According to LAK, O_N in the TiN(001)/a-ZrO2/TiN(001) stack with 5.2 excess O per nm² (electrode site coordinated to 6 Ti, 4.3 Å in from interface 1, density per area 8.6×10¹³ cm⁻²) (remark: one site in one model; only its sign was checked against measurements) has a shift of the electron barrier (positive if the effective work function rises) of -0.01 eV. According to r²SCAN, N in place of O in a stack of (001) monoclinic HfO2 between (001) TaN electrodes (interface 1, 2.1 Å from the electrode's outermost plane, site bonded to 2 Hf and 1 Ta, 7.5×10¹³ /cm²) (remark: one site in one model; includes a wider rearrangement of the stack; only its sign was checked against measurements) has a shift of the electron barrier (positive if the effective work function rises) of -0.29 eV. At the LAK level, a Ti vacancy in a stack of amorphous HfO2 between TiN(001) electrodes with 5.2 more O per nm² (interface 1, electrode-side interfacial plane, coordination 5 N + 1 O, 8.6×10^13 cm^-2) (remark: one site in one model; includes another atom's leaving its site; only its sign was checked against measurements) shows a shift of the electron barrier (positive if the effective work function rises) of -0.01 eV. At the PBEsol level, La on Zr's site in a stack of orthorhombic Hf0.5Zr0.5O2 between W(001) electrodes with 6.0 more O per nm² (2.7 Å from the electrode's outer plane at interface 1, at a site bonded to 7 O, 7.5×10¹³ per cm²) (remark: one site in one model; includes a wider rearrangement of the stack; another form of the defect shifts it differently; only its sign was checked against measurements) shows a shift of the electron barrier (positive if the effective work function rises) of -0.18 eV. At the HSE06 level, La on Hf's site in a stack of monoclinic HfO2(001) between TaC(001) electrodes (2.6 Å from the electrode's outer plane at interface 1, at a site bonded to 1 C + 5 O, 7.5×10¹³ per cm²) (remark: one site in one model; includes another atom's leaving its site; another form of the defect shifts it differently; only its sign was checked against measurements) shows a shift of the electron barrier (positive if the effective work function rises) of 0.41 eV. According to LAK, oxygen vacancy in Pt(111)/amorphous ZrO2/Pt(111) capacitor stack (in a-ZrO2, 3.9 Å from the outermost atomic plane of the electrode at interface 1, coordinated by 3 Zr, 9.9×10¹³ cm⁻²) (remark: one site in one model; includes another atom's leaving its site; includes a wider rearrangement of the stack; run without spin; only its sign was checked against measurements) has a shift of the electron barrier (positive if the effective work function rises) of -0.52 eV. According to PBEsol, H interstitial in a stack of amorphous HfO2 between two Ti3AlC(001) electrodes (0.9 Å from the terminating plane of the electrode at interface 1, density per area 7.2×10¹³ cm⁻²) (remark: one site in one model; the oxide holds a little charge at the Fermi level; only its sign was checked against measurements) has a shift of the electron barrier (positive if the effective work function rises) of 0.03 eV. At the HSE06 level, interstitial O atom in a TiN(001)/amorphous Ta2O5/TiN(001) structure with 5.2 O/nm² added (1.8 Å from the terminating plane of the electrode at interface 1, density per area 8.6×10¹³ cm⁻²) (remark: one site in one model; includes a wider rearrangement of the stack; only its sign was checked against measurements) shows a shift of the electron barrier (positive if the effective work function rises) of 0.11 eV. According to HSE06, F on O's site in a stack of amorphous HfO2 between Pt(111) electrodes (2.7 Å from the electrode's outer plane at interface 1, at a site bonded to 2 Hf + 1 Pt, 9.9×10¹³ per cm²) (remark: one site in one model; run without spin; only its sign was checked against measurements) has a shift of the electron barrier (positive if the effective work function rises) of -0.02 eV. At the LAK level, an N vacancy in a TaN(001)-electrode stack of amorphous SiO2 holding 4.0 more O per nm² (electrode site coordinated to 6 Ta, 4.4 Å in from interface 1, density per area 8.0×10¹³ cm⁻²) (remark: one site in one model; only its sign was checked against measurements) shows a shift of the electron barrier (positive if the effective work function rises) of -0.16 eV. According to HSE06, a Mo vacancy in a stack of amorphous Al2O3 between Mo(110) electrodes with 6.2 more O per nm² (interface 1, electrode-side interfacial plane, coordination 6 Mo + 3 O, 8.9×10^13 cm^-2) (remark: one site in one model; only its sign was checked against measurements) has a shift of the electron barrier (positive if the effective work function rises) of 0.23 eV. According to PBEsol, Al on N's site in a stack of amorphous HfO2 and amorphous SiO2 between TiN(001) electrodes with 1.7 more O per nm² (2.3 Å from the electrode's outer plane at interface 1 (with the amorphous HfO2), at a site bonded to 5 Ti, 8.6×10¹³ per cm²) (remark: one site in one model; the defect moves or rebonds away from this site; includes another atom's leaving its site; includes a wider rearrangement of the stack; only its sign was checked against measurements) has a shift of the electron barrier (positive if the effective work function rises) of -0.21 eV. At the LAK level, an N vacancy in a stack of orthorhombic Hf0.5Zr0.5O2 between TiN(111) electrodes with 5.6 more O per nm² (electrode site coordinated to 6 Ti, 3.5 Å in from interface 1, density per area 6.3×10¹³ cm⁻²) (remark: one site in one model; the oxide holds a little charge at the Fermi level; only its sign was checked against measurements) shows a shift of the electron barrier (positive if the effective work function rises) of -0.01 eV. At the LAK level, N_O in an amorphous-SiO2 stack between TiN(001) electrodes carrying 1.7×10¹⁴ additional O per cm² (interface 1, 1.9 Å from the electrode's outermost plane, site bonded to 2 Si and 1 Ti, 8.6×10¹³ /cm²) (remark: one site in one model; only its sign was checked against measurements) shows a shift of the electron barrier (positive if the effective work function rises) of 0.23 eV. At the HSE06 level, oxygen vacancy in Pt(111)/amorphous SiO2/Pt(111) capacitor stack (interface 1, 1.5 Å from the electrode's outermost plane, site bonded to 2 Pt and 1 Si, 9.9×10¹³ /cm²) (remark: one site in one model; includes a wider rearrangement of the stack; run without spin; only its sign was checked against measurements) shows a shift of the electron barrier (positive if the effective work function rises) of 0.07 eV. According to r²SCAN, O interstitial in a W(110)/monoclinic HfO2(010)/W(110) stack (1.7 Å from the terminating plane of the electrode at interface 1, density per area 9.4×10¹³ cm⁻²) (remark: one site in one model; only its sign was checked against measurements) has a shift of the electron barrier (positive if the effective work function rises) of 0.07 eV. At the HSE06 level, interstitial O in a stack of amorphous Al2O3 between TaN(001) electrodes (1.9 Å from the electrode's outer plane at interface 1, 8.0×10¹³ per cm²) (remark: one site in one model; another form of the defect shifts it differently; only its sign was checked against measurements) shows a shift of the electron barrier (positive if the effective work function rises) of 0.60 eV. At the HSE06 level, Mg on Si's site in a stack of amorphous SiO2 between Mo(110) electrodes with 1.8 more O per nm² (3.2 Å from the electrode's outer plane at interface 1, in the amorphous SiO2, at a site bonded to 4 O, 8.9×10¹³ per cm²) (remark: one site in one model; includes another atom's leaving its site; includes a wider rearrangement of the stack; only its sign was checked against measurements) shows a shift of the electron barrier (positive if the effective work function rises) of -0.11 eV. At the HSE06 level, N_i in the W(110)/a-Al2O3/W(110) stack with 6.2 excess O per nm² (1.3 Å from the terminating plane of the electrode at interface 1, density per area 8.8×10¹³ cm⁻²) (remark: one site in one model; the defect moves or rebonds away from this site; includes a wider rearrangement of the stack; another form of the defect shifts it differently; only its sign was checked against measurements) shows a shift of the electron barrier (positive if the effective work function rises) of 0.16 eV.